## BaRuV₂O₈(10-10) slab (P-3m1), 14.3 Å film
r2SCAN+D3(BJ)-ATM results
net magnetization: 0.20 μ_B/atom

## FePt₂, (10-10)-oriented slab, about 13 Å thick
hybrid DFT (HSE06) results
net magnetization: 1.40 μ_B/atom

## Ir₄Co₅(100) slab (I4/mmm), 7.7 Å film
optPBE-vdW results
net magnetization: 0.99 μ_B/atom

## Hf₂VS₄Te₂ (C2/m), 2D sheet, 2 layers
HSE06+D3(BJ) results
net magnetization: 0.21 μ_B/atom

## CoPtNi₂ (I-4m2)
rev-vdW-DF2 results
net magnetization: 0.83 μ_B/atom

## Co₄NiCu₂ (R-3m)
DFT (r2SCAN) results
net magnetization: 1.08 μ_B/atom

## Fe₂PtPd (P4/mmm)
PBEsol+SOC results
net magnetization: 1.60 μ_B/atom

## FeZn (P4/mmm), (110) surface, 10.7 Å film
HISS results
remark: doubtful: the cells may be in different spin or electronic states, so their differences needn't come from the stated change
net magnetization: 1.42 μ_B/atom

## MnPt₇Si₂(100) slab (I4/mmm), 7.9 Å film
hybrid DFT (HSE06) results
remark: not the ground state
net magnetization: 0.49 μ_B/atom

## MnAg₃Se₄(100) slab (I-42m), 11.7 Å film
DFT (PBEsol) results
net magnetization: 0.26 μ_B/atom

## IrCo(001) slab (Pnma), 10.3 Å film
HISS results
net magnetization: 1.66 μ_B/atom

## TiFe2Al5 (I4/mmm), (100) surface, 3.9 Å film
DFT (r2SCAN) results
net magnetization: 0.73 μ_B/atom

## NpI₃ (Cmcm)
rVV10+SOC results
net magnetization: 0.94 μ_B/atom

## ziesite (Cu₂V₂O₇)
DFT (r2SCAN) results
remark: not the ground state
net magnetization: 0.18 μ_B/atom

## Ni₂SnO₄ (Fd-3m)
rSCAN results
net magnetization: 0.57 μ_B/atom

## Co₄Zn(110) slab (I4/m), 3.9 Å film
r2SCAN+SOC results
net magnetization: 1.48 μ_B/atom

## RuRh₂Co(110) slab (P4/mmm), 5.6 Å film
DFT (PBEsol) results
net magnetization: 0.44 μ_B/atom

## V2S3 (R-3c), (10-11) surface, 7.0 Å film
DFT (PBEsol) results
remark: doubtful
net magnetization: 0.13 μ_B/atom

## La₃Co₃Sb(0001) slab (P6₃/m), 8.5 Å film
hybrid DFT (HSE06) results
net magnetization: 0.47 μ_B/atom

## VSn₂(0001) slab (P6₂22), 7.3 Å film
hybrid DFT (HSE06) results
net magnetization: 0.95 μ_B/atom

## CaCrMoO₆ (Cm)
mBEEF results
net magnetization: 0.22 μ_B/atom

## MgVO₃(010) slab (Cmcm), 20.3 Å film
DFT (PBEsol) results
net magnetization: 0.20 μ_B/atom

## Co₂Ag₂Cu(001) slab (C2/m), 11.0 Å film
DFT (PBEsol) results
net magnetization: 0.69 μ_B/atom

## CrAl, (110) film, about 11 Å thick, with Zn for the outermost Al
DFT (LDA) results
remark: doubtful
net magnetization: 0.23 μ_B/atom